Computed values

r²SCAN+rVV10 run on Ru/o-HfO₂/Ru stack in short circuit ((111)-oriented Pca2_1 film, (0001)-oriented metal), 6 cation planes thick, hcp Ru strained to fit the film, abrupt single-domain model, polarization counted from cubic fluorite, polarized from bottom to top, with one O vacancy just under cation plane 6 from the bottom (by its place in the cubic fluorite), on a site that is fourfold in the bulk, one per 45 Å², neutral cell, planes counted from the interface that the polarization points away from (remark: not checked against measurements; the vacancy moved to another sort of site, and these values are for that one) finished: out-of-plane polar shift between the cation and anion sublattices at cation layer 1 = 0.15 angstrom, out-of-plane polar shift between the cation and anion sublattices at cation layer 2 = 0.18 angstrom, out-of-plane polar shift between the cation and anion sublattices at cation layer 3 = 0.17 angstrom, out-of-plane polar shift between the cation and anion sublattices at cation layer 4 = 0.17 angstrom, out-of-plane polar shift between the cation and anion sublattices at cation layer 5 = 0.18 angstrom, out-of-plane polar shift between the cation and anion sublattices at cation layer 6 = 0.25 angstrom
r²SCAN+rVV10 run on zero-bias junction of w-AlN(0001) with Ti-terminated TiN(111) on both sides, 8 cation planes thick, rock-salt TiN strained to fit the film, abrupt single-domain model, with 1/3 N removed for each outermost cation at its top interface, polarized toward the top interface, planes counted from the interface that the polarization points away from (remark: not checked against measurements) finished: out-of-plane polar shift between the cation and anion sublattices at cation layer 1 = 0.58 angstrom, out-of-plane polar shift between the cation and anion sublattices at cation layer 2 = 0.58 angstrom, out-of-plane polar shift between the cation and anion sublattices at cation layer 3 = 0.59 angstrom, out-of-plane polar shift between the cation and anion sublattices at cation layer 4 = 0.59 angstrom, out-of-plane polar shift between the cation and anion sublattices at cation layer 5 = 0.59 angstrom, out-of-plane polar shift between the cation and anion sublattices at cation layer 6 = 0.59 angstrom
r²SCAN+rVV10 run on Ti(0001)/w-Al₀.₈₆B₀.₁₄N(0001)/Ti(0001) junction in short circuit, film 8 cation planes thick, ordered alloy, zigzag chains of the rarer cation, hcp Ti coherently strained to the film, one domain, plane 1 next to the interface the polarization points away from (remark: not checked against measurements; an electrode reconstructed; an interface reacted) finished: out-of-plane polar shift between the cation and anion sublattices at cation layer 1 = 1.02 angstrom, out-of-plane polar shift between the cation and anion sublattices at cation layer 2 = 0.55 angstrom, out-of-plane polar shift between the cation and anion sublattices at cation layer 3 = 0.56 angstrom, out-of-plane polar shift between the cation and anion sublattices at cation layer 4 = 0.56 angstrom, out-of-plane polar shift between the cation and anion sublattices at cation layer 5 = 0.56 angstrom, out-of-plane polar shift between the cation and anion sublattices at cation layer 6 = 0.56 angstrom
r²SCAN+rVV10 run on a shorted capacitor of wurtzite Al0.67Sc0.33N (0001) between Pt(111) electrodes, 8 cation planes thick, ordered alloy with zigzag chains of the rarer cation, fcc Pt strained to fit the film, abrupt single-domain model, with Sc in place of all the outermost cations at its top interface, polarized toward the top interface, planes counted from the interface that the polarization points away from (remark: not checked against measurements) finished: out-of-plane polar shift between the cation and anion sublattices at cation layer 1 = 0.46 angstrom, out-of-plane polar shift between the cation and anion sublattices at cation layer 2 = 0.54 angstrom, out-of-plane polar shift between the cation and anion sublattices at cation layer 3 = 0.54 angstrom, out-of-plane polar shift between the cation and anion sublattices at cation layer 4 = 0.53 angstrom, out-of-plane polar shift between the cation and anion sublattices at cation layer 5 = 0.53 angstrom, out-of-plane polar shift between the cation and anion sublattices at cation layer 6 = 0.53 angstrom
r²SCAN+rVV10 run on (001)-oriented polar orthorhombic Hf₀.₅Zr₀.₅O₂ (space group Pca2_1) between short-circuited oxygen-terminated IrO₂(100) electrodes, 8 cation planes thick, ordered alloy, rutile IrO2 strained to fit the film, abrupt single-domain model, polarization counted from cubic fluorite, with 1 O added for each outermost cation at its top interface, polarized away from the top interface, planes counted from the interface that the polarization points away from (remark: not checked against measurements; the film became distorted at an interface) finished: out-of-plane polar shift between the cation and anion sublattices at cation layer 1 = -0.12 angstrom, out-of-plane polar shift between the cation and anion sublattices at cation layer 2 = 0.15 angstrom, out-of-plane polar shift between the cation and anion sublattices at cation layer 3 = 0.17 angstrom, out-of-plane polar shift between the cation and anion sublattices at cation layer 4 = 0.17 angstrom, out-of-plane polar shift between the cation and anion sublattices at cation layer 5 = 0.17 angstrom, out-of-plane polar shift between the cation and anion sublattices at cation layer 6 = 0.17 angstrom